{"formula": "silver gallium telluride (101) (I-42d)/silicon (100) (Fd-3m), fit 2", "xc": "r²SCAN+rVV10", "minimum distance across the interface d_min [Å]": 2.39, "interface dipole Δ [eV]": -0.205}
{"formula": "CsCuO (100) (Cmcm)/hafnium oxide (001) (Pbca)", "xc": "r²SCAN+rVV10", "work per unit area to separate the interface into two free surfaces [J m⁻²]": 1.02, "minimum distance across the interface d_min [Å]": 2.16, "interface dipole Δ [eV]": -3.01}
{"formula": "phosphorene/copper tungsten sulfide heterobilayer", "xc": "r²SCAN+rVV10 with HSE06 band edges", "remark": "this method failed a lab check: barrier for holes", "valence band offset of Cu2WS4 with respect to phosphorene [eV]": -0.947}
{"formula": "lanthanum gallate (100) (Pnma)/barium titanate (110) (P4mm)", "xc": "r²SCAN+rVV10", "work per unit area to separate the interface into two free surfaces [J m⁻²]": 2.97, "minimum distance across the interface d_min [Å]": 1.96, "interface dipole Δ [eV]": 0.181}
{"formula": "tungsten trioxide (001) (P4/nmm)/carbon (100) (Fd-3m)", "xc": "r²SCAN+rVV10", "minimum distance across the interface d_min [Å]": 1.26}
{"formula": "cesium chloride (110) (Pm-3m)/barium oxide (100) (Fm-3m)", "xc": "r²SCAN+rVV10", "work per unit area to separate the interface into two free surfaces [J m⁻²]": 0.410, "minimum distance across the interface d_min [Å]": 3.20, "interface dipole Δ [eV]": -0.0880}
{"formula": "lutetium nitride (100) (Fm-3m) grown on yttrium nitride (100) (Fm-3m)", "xc": "r²SCAN+rVV10 with HSE06 band edges", "valence band offset of LuN with respect to YN [eV]": 0.101, "conduction band offset of LuN with respect to YN [eV]": 0.0999}
{"formula": "BiTi8O7 (010) (Cmmm)/silicon nitride (10-10) (P63/m)", "xc": "r²SCAN+rVV10", "minimum distance across the interface d_min [Å]": 2.05, "interface dipole Δ [eV]": -2.49}
{"formula": "interface between magnesium (0001) and Ti-ended 312 MAX-structured titanium aluminum carbide 312 (0001)", "xc": "r²SCAN+rVV10", "reversible work per unit area to separate the interface into two free surfaces [J m⁻²]": 2.61, "work of adhesion (capped at twice the metal surface energy) [J m⁻²]": 1.33, "Young's contact angle [°]": 0, "equilibrium interface separation d_eq [Å]": 2.65}
{"formula": "Fm-3m RbI(100) on R-3c Al2O3(11-23)", "xc": "r²SCAN+rVV10", "work per unit area to separate the interface into two free surfaces [J m⁻²]": 0.810, "minimum distance across the interface d_min [Å]": 2.63, "interface dipole Δ [eV]": -0.692}
{"formula": "holmium monosulfide (100) (Fm-3m)/copper aluminum ditelluride (001) (I-42d)", "xc": "r²SCAN+rVV10", "remark": "this method failed a lab check: work of separation", "work per unit area to separate the interface into two free surfaces [J m⁻²]": 0.877}
{"formula": "SrMg2Bi2 (0001) (P-3m1)/alumina (0001) (R-3c)", "xc": "r²SCAN+rVV10", "work per unit area to separate the interface into two free surfaces [J m⁻²]": 2.12, "minimum distance across the interface d_min [Å]": 2.23, "interface dipole Δ [eV]": 0.856}
{"formula": "potassium oxide (110) (Fm-3m)/copper germanium selenide (010) (Cc)", "xc": "r²SCAN+rVV10", "work per unit area to separate the interface into two free surfaces [J m⁻²]": 1.42, "minimum distance across the interface d_min [Å]": 1.74, "interface dipole Δ [eV]": -3.29}
{"formula": "Nb2AlC (0001) (P63/mmc)/antimony selenide (101) (Pnma)", "xc": "r²SCAN+rVV10", "minimum distance across the interface d_min [Å]": 2.51, "interface dipole Δ [eV]": -0.512}
{"formula": "ScTaN2", "sg": "P63/mmc, no. 194", "case": "partner: Cu(111), face: (1 0 0)", "xc": "a learned potential, on a structure that it relaxed and DFT didn't", "work of adhesion to Cu(111) from a machine-learning potential (structure relaxed with the potential, not with DFT) [J m⁻²]": 1.73}
{"formula": "P-6m2 MoP(10-10) on Pmn21 Cu2ZnSiS4(110)", "xc": "r²SCAN+rVV10", "remark": "this method failed a lab check: work of separation", "work per unit area to separate the interface into two free surfaces [J m⁻²]": 0.701}
{"formula": "AgYTe2 (100) (P-421m) grown on InGaAs2 (112) (P-4m2) [zincblende (110)]", "xc": "r²SCAN+rVV10 with HSE06 band edges", "valence band offset of AgYTe2 with respect to InGaAs2 [eV]": -0.0561, "conduction band offset of AgYTe2 with respect to InGaAs2 [eV]": 0.822}
{"formula": "In2Al4O9", "sg": "P-3c1, no. 165", "xc": "r2SCAN", "mean atomic volume [Å³/atom]": 10}
{"formula": "thorium(IV) nitride (0001) (R-3m)/magnesium silicide (111) (Fm-3m)", "xc": "r²SCAN+rVV10", "work per unit area to separate the interface into two free surfaces [J m⁻²]": 1.01, "minimum distance across the interface d_min [Å]": 2.13, "interface dipole Δ [eV]": 0.000697}
{"formula": "Fm-3m PrN(100) on Fd-3m Ge(100)", "xc": "r²SCAN+rVV10", "work per unit area to separate the interface into two free surfaces [J m⁻²]": 0.615, "minimum distance across the interface d_min [Å]": 3.24, "interface dipole Δ [eV]": -1.80}
{"formula": "In0.4375Ga0.5625As/InAs0.25P0.75 on InP(001)", "xc": "HSE06 + SOC", "conduction band offset of InAs0.25P0.75 with respect to In0.4375Ga0.5625As [eV]": 0.182, "valence band offset of In0.4375Ga0.5625As with respect to InAs0.25P0.75 [eV]": 0.284, "theoretical energy gap of In0.4375Ga0.5625As [eV]": 0.627, "theoretical energy gap of InAs0.25P0.75 [eV]": 1.09}
{"formula": "RbYS2 (10-14) (R-3m) grown on iron disilicide (201) (Cmce)", "xc": "r²SCAN+rVV10 with HSE06 band edges", "valence band offset of RbYS2 with respect to FeSi2 [eV]": -1.69, "conduction band offset of RbYS2 with respect to FeSi2 [eV]": -0.0897}
{"formula": "ordered Ba3Sb0.5P1.5", "sg": "I-42d, no. 122", "xc": "r2SCAN", "K_0 [GPa]": 27}
{"formula": "Cu15Si4 (110) (I-43d)/praseodymium aluminate (10-14) (R-3c)", "xc": "r²SCAN+rVV10", "remark": "this method failed a lab check: work of separation", "work per unit area to separate the interface into two free surfaces [J m⁻²]": 1.14}